Simulation summary

With rev-vdW-DF2, we obtain for the reaction MoO2Cl2* → MoO2Cl* + Cl* on Si-terminated hexagonal MoSi2(10-11) a stretched Mo-Cl bond length in the TS geometry (bond breaking) of 3.11 Å, a ν_imag of the transition state (magnitude, slab frozen) of 39 1/cm, a Q_ads^TS (Bader, net) of -2.59 e and a zero-point energy contribution to the forward activation barrier of -0.01 eV.
With rev-vdW-DF2, we obtain for the reaction MoCl* → Mo* + Cl* on Mo(321) precovered with 7.2 Cl per nm² (slab cell with a surface area of 1.11 nm²) (remark: the barrier may be far too high, as the path may not begin at the reactant's lowest pose; the saddle has no imaginary mode on a rigid slab; the layer rearranges into a higher form than its reference, and a lower one may exist) a stretched Mo-Cl bond length in the TS geometry (bond breaking) of 3.84 Å, a Q_ads^TS (Bader, net) of -0.56 e and a zero-point energy contribution to the forward activation barrier of -0.01 eV.
Calculations on MoOCl(ads) → MoO(ads) + Cl(ads) on Si-terminated Mo3Si(110) with rev-vdW-DF2 yield a stretched Mo-Cl bond length in the TS geometry (bond breaking) of 3.73 Å, a ν_imag of the transition state (magnitude, slab frozen) of 61 1/cm, a Q_ads^TS (Bader, net) of -1.39 e and a zero-point energy contribution to the forward activation barrier of -0.01 eV.
With rev-vdW-DF2, we obtain for the formation of MoNCl2* and Cl* from MoNCl3* on the Mo/N-terminated β-Mo2N(001) slab a stretched Mo-Cl bond length in the TS geometry (bond breaking) of 3.34 Å, a ν_imag of the transition state (magnitude, slab frozen) of 74 1/cm, a Q_ads^TS (Bader, net) of -1.49 e and a zero-point energy contribution to the forward activation barrier of -0.01 eV.